Calculated properties

Calculations on the protonolysis reaction BBr3(g) + HCOOH(g) → BBr2OCHO(g) + HBr(g) with transition-state theory with Eckart tunneling on ωB97M-V//ωB97X-D3(BJ) (remark: this method missed its lab check on rates; overstated, as the saddle lies below the reactants) yield a log10 k at 100 °C (high-pressure limit, k in cm³ molecule⁻¹ s⁻¹) of -13.1, a log10 k at 200 °C (high-pressure limit, k in cm³ molecule⁻¹ s⁻¹) of -13.4, a log10 k at 300 °C (high-pressure limit, k in cm³ molecule⁻¹ s⁻¹) of -13.6 and a log10 k at 400 °C (high-pressure limit, k in cm³ molecule⁻¹ s⁻¹) of -13.6. Calculations on HfCl4 + SiH2Cl2 → Hf(SiHCl2)Cl3 + HCl (silylation, gas phase) with transition-state theory with Eckart tunneling on PBE0-D3(BJ)//ωB97X-D3(BJ) (remark: not checked against measurements) yield a log10 k at 100 °C (high-pressure limit, k in cm³ molecule⁻¹ s⁻¹) of -39.2, a log10 k at 200 °C (high-pressure limit, k in cm³ molecule⁻¹ s⁻¹) of -33.9, a log10 k at 300 °C (high-pressure limit, k in cm³ molecule⁻¹ s⁻¹) of -30.4 and a log10 k at 400 °C (high-pressure limit, k in cm³ molecule⁻¹ s⁻¹) of -28.0. With transition-state theory with Eckart tunneling on PBE0-D3(BJ)//ωB97X-D3(BJ), we obtain for the protonolysis reaction MoO2Br2(g) + HCOOH(g) → MoO2(HCOO)Br(g) + HBr(g) (remark: the same calculation in ωB97M-V missed its lab check on rates) a log10 k at 100 °C (high-pressure limit, k in cm³ molecule⁻¹ s⁻¹) of -20.3, a log10 k at 200 °C (high-pressure limit, k in cm³ molecule⁻¹ s⁻¹) of -19.1, a log10 k at 300 °C (high-pressure limit, k in cm³ molecule⁻¹ s⁻¹) of -18.3 and a log10 k at 400 °C (high-pressure limit, k in cm³ molecule⁻¹ s⁻¹) of -17.7. Calculations on the gas-phase oxidative addition NbCp(CO)3 + H2 → NbH2Cp(CO)3 with transition-state theory with Eckart tunneling on ωB97M-V//ωB97X-D3(BJ) (remark: this method missed its lab check on rates; in ωB97M-V at 300 °C it's limited by collisions, so only an upper bound; overstated, as the saddle lies below the reactants; may be far slower at low pressure) yield a log10 k at 100 °C (high-pressure limit, k in cm³ molecule⁻¹ s⁻¹) of -8.8, a log10 k at 200 °C (high-pressure limit, k in cm³ molecule⁻¹ s⁻¹) of -8.8, a log10 k at 300 °C (high-pressure limit, k in cm³ molecule⁻¹ s⁻¹) of -8.7 and a log10 k at 400 °C (high-pressure limit, k in cm³ molecule⁻¹ s⁻¹) of -8.7. Calculations on the gas-phase protolysis Ni(CH2CHCH2)Cp + HCOOH → Ni(HCOO)Cp + CH3CHCH2 with transition-state theory with Eckart tunneling on PW6B95-D3(BJ)//ωB97X-D3(BJ) (remark: the same calculation in ωB97M-V missed its lab check on rates; needs a change of spin, so may be far slower) yield a log10 of the high-pressure rate constant k∞ (cm³ molecule⁻¹ s⁻¹) on the triplet potential energy surface at T = 100 °C of -18.6, a log10 of the high-pressure rate constant k∞ (cm³ molecule⁻¹ s⁻¹) on the triplet potential energy surface at T = 200 °C of -17.6, a log10 of the high-pressure rate constant k∞ (cm³ molecule⁻¹ s⁻¹) on the triplet potential energy surface at T = 300 °C of -16.9 and a log10 of the high-pressure rate constant k∞ (cm³ molecule⁻¹ s⁻¹) on the triplet potential energy surface at T = 400 °C of -16.4. Calculations on NbF5 + Si2H6 → Nb(SiH3)F4 + SiH3F (silylation, gas phase) with transition-state theory with Eckart tunneling on ωB97M-V//ωB97X-D3(BJ) (remark: not checked against measurements; part of the path wasn't followed, so the barrier may be higher) yield a log10 k at 100 °C (high-pressure limit, k in cm³ molecule⁻¹ s⁻¹) of -28.8, a log10 k at 200 °C (high-pressure limit, k in cm³ molecule⁻¹ s⁻¹) of -25.8, a log10 k at 300 °C (high-pressure limit, k in cm³ molecule⁻¹ s⁻¹) of -23.8 and a log10 k at 400 °C (high-pressure limit, k in cm³ molecule⁻¹ s⁻¹) of -22.3. With transition-state theory with Eckart tunneling on r²SCAN-D4//ωB97X-D3(BJ), we obtain for the gas-phase reaction SiCl(CH3)3 + SiH(OSiH3)3 → SiH(CH3)3 + SiCl(OSiH3)3 (second reactant: a molecular model of a hydride; surface modeled: silica) (remark: not checked against measurements) a log10 k at 100 °C (high-pressure limit, k in cm³ molecule⁻¹ s⁻¹) of -39.1, a log10 k at 200 °C (high-pressure limit, k in cm³ molecule⁻¹ s⁻¹) of -34.2, a log10 k at 300 °C (high-pressure limit, k in cm³ molecule⁻¹ s⁻¹) of -30.9 and a log10 k at 400 °C (high-pressure limit, k in cm³ molecule⁻¹ s⁻¹) of -28.6. Calculations on the gas-phase reaction Si(CH3)3(NHSi(CH3)3) + HOSiH2OSiH2OH → Si(CH3)3(OSiH2OSiH2OH) + Si(CH3)3(NH2) (second reactant: a molecular model of a pair of neighbouring silanols; surface modeled: silica) with transition-state theory with Eckart tunneling on r²SCAN-D4//ωB97X-D3(BJ) (remark: not checked against measurements; a proton relay through the neighboring OH wasn't searched, and can be far lower) yield a log10 k at 100 °C (high-pressure limit, k in cm³ molecule⁻¹ s⁻¹) of -25.0, a log10 k at 200 °C (high-pressure limit, k in cm³ molecule⁻¹ s⁻¹) of -23.6, a log10 k at 300 °C (high-pressure limit, k in cm³ molecule⁻¹ s⁻¹) of -22.6 and a log10 k at 400 °C (high-pressure limit, k in cm³ molecule⁻¹ s⁻¹) of -21.9. With transition-state theory with Eckart tunneling on PBE0-D3(BJ)//ωB97X-D3(BJ), we obtain for the gas-phase abstraction Si(CH3)3(N(CH3)2) + CH3 → Si(CH2)(CH3)2(N(CH3)2) + CH4 a log10 k at 100 °C (high-pressure limit, k in cm³ molecule⁻¹ s⁻¹) of -17.3, a log10 k at 200 °C (high-pressure limit, k in cm³ molecule⁻¹ s⁻¹) of -16.5, a log10 k at 300 °C (high-pressure limit, k in cm³ molecule⁻¹ s⁻¹) of -16.0 and a log10 k at 400 °C (high-pressure limit, k in cm³ molecule⁻¹ s⁻¹) of -15.5. With transition-state theory with Eckart tunneling on PW6B95-D3(BJ)//ωB97X-D3(BJ), we obtain for WF6 + SiH2 → W(SiH2F)F5 (insertion, gas phase) (remark: the same calculation in ωB97M-V missed its lab check on rates; may be far slower at low pressure) a log10 k at 100 °C (high-pressure limit, k in cm³ molecule⁻¹ s⁻¹) of -13.1, a log10 k at 200 °C (high-pressure limit, k in cm³ molecule⁻¹ s⁻¹) of -12.9, a log10 k at 300 °C (high-pressure limit, k in cm³ molecule⁻¹ s⁻¹) of -12.8 and a log10 k at 400 °C (high-pressure limit, k in cm³ molecule⁻¹ s⁻¹) of -12.7. With transition-state theory with Eckart tunneling on ωB97M-V//ωB97X-D3(BJ), we obtain for the formation of Zr(N(CH3)2)Cl3 and SiH3Cl from ZrCl4 and SiH3N(CH3)2 by gas-phase ligand exchange (remark: not checked against measurements) a log10 k at 100 °C (high-pressure limit, k in cm³ molecule⁻¹ s⁻¹) of -18.9, a log10 k at 200 °C (high-pressure limit, k in cm³ molecule⁻¹ s⁻¹) of -18.1, a log10 k at 300 °C (high-pressure limit, k in cm³ molecule⁻¹ s⁻¹) of -17.6 and a log10 k at 400 °C (high-pressure limit, k in cm³ molecule⁻¹ s⁻¹) of -17.2. Calculations on the gas-phase silylation SiH2Cl2 + SiH4 → SiH3SiH2Cl + HCl with transition-state theory with Eckart tunneling on PW6B95-D3(BJ)//ωB97X-D3(BJ) (remark: not checked against measurements) yield a log10 k at 100 °C (high-pressure limit, k in cm³ molecule⁻¹ s⁻¹) of -43.9, a log10 k at 200 °C (high-pressure limit, k in cm³ molecule⁻¹ s⁻¹) of -37.3, a log10 k at 300 °C (high-pressure limit, k in cm³ molecule⁻¹ s⁻¹) of -32.9 and a log10 k at 400 °C (high-pressure limit, k in cm³ molecule⁻¹ s⁻¹) of -29.8. With transition-state theory with Eckart tunneling on r²SCAN-D4//ωB97X-D3(BJ), we obtain for the gas-phase abstraction reaction of H atoms with TaI5 to give TaI4 and HI (remark: not checked against measurements; strong spin-orbit coupling is left out) a log10 k at 100 °C (high-pressure limit, k in cm³ molecule⁻¹ s⁻¹) of -8.7, a log10 k at 200 °C (high-pressure limit, k in cm³ molecule⁻¹ s⁻¹) of -8.7, a log10 k at 300 °C (high-pressure limit, k in cm³ molecule⁻¹ s⁻¹) of -8.8 and a log10 k at 400 °C (high-pressure limit, k in cm³ molecule⁻¹ s⁻¹) of -8.8. Calculations on the bimolecular gas-phase exchange MoO2I2 + Si2H6 → MoH(O)2I + SiH3SiH2I with transition-state theory with Eckart tunneling on PBE0-D3(BJ)//ωB97X-D3(BJ) (remark: not checked against measurements) yield a log10 k at 100 °C (high-pressure limit, k in cm³ molecule⁻¹ s⁻¹) of -28.7, a log10 k at 200 °C (high-pressure limit, k in cm³ molecule⁻¹ s⁻¹) of -25.7, a log10 k at 300 °C (high-pressure limit, k in cm³ molecule⁻¹ s⁻¹) of -23.8 and a log10 k at 400 °C (high-pressure limit, k in cm³ molecule⁻¹ s⁻¹) of -22.4. Calculations on gas-phase H2O activation by RhCl(PF3)2 through oxidative addition to yield RhH(OH)Cl(PF3)2 with transition-state theory with Eckart tunneling on PBE0-D3(BJ)//ωB97X-D3(BJ) (remark: the same calculation in ωB97M-V missed its lab check on rates; may be far slower at low pressure) yield a log10 k at 100 °C (high-pressure limit, k in cm³ molecule⁻¹ s⁻¹) of -23.2, a log10 k at 200 °C (high-pressure limit, k in cm³ molecule⁻¹ s⁻¹) of -21.2, a log10 k at 300 °C (high-pressure limit, k in cm³ molecule⁻¹ s⁻¹) of -19.9 and a log10 k at 400 °C (high-pressure limit, k in cm³ molecule⁻¹ s⁻¹) of -18.9. With transition-state theory with Eckart tunneling on r²SCAN-D4//ωB97X-D3(BJ), we obtain for the gas-phase silylation GeCl4 + SiHCl3 → GeCl3SiCl3 + HCl (remark: not checked against measurements) a log10 k at 100 °C (high-pressure limit, k in cm³ molecule⁻¹ s⁻¹) of -47.5, a log10 k at 200 °C (high-pressure limit, k in cm³ molecule⁻¹ s⁻¹) of -40.6, a log10 k at 300 °C (high-pressure limit, k in cm³ molecule⁻¹ s⁻¹) of -36.0 and a log10 k at 400 °C (high-pressure limit, k in cm³ molecule⁻¹ s⁻¹) of -32.7.